DFT results

* YSc4In3N8 in C2/m, monoclinic, point defect C_N (next to 2 In, 2 Sc and 2 Y), sublattice concentration 1/16: r²SCAN+D3(BJ) net magnetic moment of the simulation cell (spin only) 0.914 μB, largest on-site spin moment 0.383 μB
* Ga2AlP3 in Pm, monoclinic, neutral point defect Va_Al (site 1 of 2), 24-atom supercell: PBEsol (remark: doubtful) net magnetic moment of the simulation cell (spin only) 0.000 μB, largest on-site spin moment 0.000 μB
* cubic perovskite SrSiO3, point defect In_Sr, sublattice concentration 1/8: PBEsol+SOC net magnetic moment of the simulation cell (spin only) 0.999 μB, largest on-site spin moment 0.508 μB, maximum on-site orbital magnetic moment (absolute value) 0.000 μB
* Ga2Al4P3As3 in P3m1, trigonal, point defect Hg_Al (site 4 of 4), sublattice concentration 1/16: r²SCAN+D4 (remark: doubtful: the moment doesn't fit the electron count, so bands are partly filled on this k-mesh) net magnetic moment of the simulation cell (spin only) 0.556 μB, largest on-site spin moment 0.085 μB
* α-NiMoO4 in C2/m, Li substituting for Mo (site 1 of 2), 1 in 4: r²SCAN+rVV10 net magnetic moment of the simulation cell (spin only) 7 μB, largest on-site spin moment 1.626 μB
* NaAgC2N2 in R-3m, rhombohedral, point defect Cd_Ag, sublattice concentration 1/4: r²SCAN (remark: doubtful: the moment doesn't fit the electron count, so bands are partly filled on this k-mesh) net magnetic moment of the simulation cell (spin only) 0.514 μB, largest on-site spin moment 0.013 μB
* Rb3KH4 in Pm-3m, neutral K vacancy, 32-atom cell: r²SCAN (remark: doubtful: the moment doesn't fit the electron count, so bands are partly filled on this k-mesh) net magnetic moment of the simulation cell (spin only) 0.766 μB, largest on-site spin moment 0.086 μB
* Na3PuO4 in Fmmm, W substituting for Pu, 1 in 4: LDA+U net magnetic moment of the simulation cell (spin only) 10 μB, largest on-site spin moment 4.216 μB
* CsScMnBr6 in P312, Cl substituting for Br, 16.7% Cl: MS0 net magnetic moment of the simulation cell (spin only) 5 μB, largest on-site spin moment 4.555 μB
* β-LiFePO4, neutral point defect Va_Fe, 28-atom supercell: vdW-DF-C09 net magnetic moment of the simulation cell (spin only) 14 μB, largest on-site spin moment 3.999 μB
* Ta2O5 in Pmmn, orthorhombic, point defect Mn_Ta, dopant: Mn, 25%: r²SCAN net magnetic moment of the simulation cell (spin only) 2 μB, largest on-site spin moment 1.758 μB
* beta-TeO3, point defect Pt_Te, sublattice concentration 1/8: optB88-vdW net magnetic moment of the simulation cell (spin only) 1.911 μB, largest on-site spin moment 0.511 μB
* Ti4Co3Pd in R-3m, rhombohedral, neutral point defect Va_Pd, 32-atom supercell: PBEsol (remark: doubtful) net magnetic moment of the simulation cell (spin only) 4.354 μB
* Sc2InAlN4 in P4mm, tetragonal, point defect Ca_Sc (site 2 of 2), sublattice concentration 1/8: r²SCAN+rVV10 (remark: doubtful) net magnetic moment of the simulation cell (spin only) 0.371 μB, largest on-site spin moment 0.036 μB
* Ag3TaSe2Te2 in Cmm2, neutral Ta vacancy, 32-atom cell: r²SCAN (remark: doubtful: the moment doesn't fit the electron count, so bands are partly filled on this k-mesh) net magnetic moment of the simulation cell (spin only) 1.49 μB, largest on-site spin moment 0.297 μB
* TiO2-II in Pbcn, Gd substituting for Ti, 1 in 8: PBEsol net magnetic moment of the simulation cell (spin only) 6.001 μB, largest on-site spin moment 6.631 μB
* Ca2AuN in Cmcm, Bi substituting for Au, 12.5% Bi: r²SCAN (remark: doubtful: the moment doesn't fit the electron count, so bands are partly filled on this k-mesh) net magnetic moment of the simulation cell (spin only) 0.666 μB, largest on-site spin moment 0.102 μB
* CdHg4Zn3S8 in P3m1, trigonal, neutral point defect Va_Hg (site 2 of 4), 48-atom supercell: r²SCAN (remark: doubtful: the moment doesn't fit the electron count, so bands are partly filled on this k-mesh) net magnetic moment of the simulation cell (spin only) 0.657 μB, largest on-site spin moment 0.105 μB
* In5Ga3P6Sb2 in Fmm2, orthorhombic, neutral point defect Va_Sb, 32-atom supercell: PBEsol (remark: doubtful: the moment doesn't fit the electron count, so bands are partly filled on this k-mesh) net magnetic moment of the simulation cell (spin only) 0.771 μB, largest on-site spin moment 0.094 μB
* CoHfF6 in Fm-3m, cubic, point defect Cr_Co, sublattice concentration 1/4: HSE06 net magnetic moment of the simulation cell (spin only) 13 μB, largest on-site spin moment 3.690 μB
* graphite (C) in P63/mmc, Cl substituting for C (site 2 of 2), 2.78% Cl: rVV10 (remark: doubtful) net magnetic moment of the simulation cell (spin only) 0.493 μB, largest on-site spin moment 0.066 μB
* Ga7AlAs8 in Cm, neutral As vacancy (site 8 of 8), 48-atom cell: LDA (remark: doubtful) net magnetic moment of the simulation cell (spin only) 0.320 μB, largest on-site spin moment 0.066 μB
* MgGaAlO4 in Cm, Pb substituting for Al (6-fold site), 1 in 8: r²SCAN net magnetic moment of the simulation cell (spin only) 1 μB, largest on-site spin moment 0.188 μB
* MgNiP2O7 in C2, monoclinic, neutral point defect Va_O (site 3 of 4), 33-atom supercell: r²SCAN-L net magnetic moment of the simulation cell (spin only) 6 μB, largest on-site spin moment 1.695 μB
* Cd4SSe3 in Pmn21, Sb substituting for Se (site 1 of 2), 1 in 12: PBEsol net magnetic moment of the simulation cell (spin only) 0.925 μB, largest on-site spin moment 0.233 μB
* CaTl2Br4 in P-1, triclinic, neutral point defect H_i, 35-atom supercell: LDA (remark: doubtful: the moment doesn't fit the electron count, so bands are partly filled on this k-mesh) net magnetic moment of the simulation cell (spin only) 0.634 μB, largest on-site spin moment 0.159 μB
* SnF3 in Fm-3m, Al substituting for Sn (site 2 of 2), 1 in 8: PBEsol (remark: doubtful) net magnetic moment of the simulation cell (spin only) 0.111 μB, largest on-site spin moment 0.021 μB
* K2Zn3O4 in C2/c, monoclinic, neutral point defect Va_Zn (site 1 of 2), 36-atom supercell: PBEsol (remark: doubtful: the moment doesn't fit the electron count, so bands are partly filled on this k-mesh) net magnetic moment of the simulation cell (spin only) 1.691 μB, largest on-site spin moment 0.162 μB
* YbMnSb2 in P4/nmm, tetragonal, point defect Mo_Mn, sublattice concentration 1/8: r²SCAN (remark: doubtful: the moment doesn't fit the electron count, so bands are partly filled on this k-mesh) net magnetic moment of the simulation cell (spin only) 1.444 μB, largest on-site spin moment 4.115 μB
* VO2(R), point defect P_V, sublattice concentration 1/8: HSE06 net magnetic moment of the simulation cell (spin only) 8 μB, largest on-site spin moment 1.357 μB
* Y2Zr2O7 in C2/m, F substituting for O (4-fold site), 1 in 21: mBJ net magnetic moment of the simulation cell (spin only) 1 μB, largest on-site spin moment 0.405 μB
* LaTaO4 in Cmc21, orthorhombic, point defect C_O (site 1 of 4), dopant: C, 12.5%: PBEsol net magnetic moment of the simulation cell (spin only) 2 μB, largest on-site spin moment 1.013 μB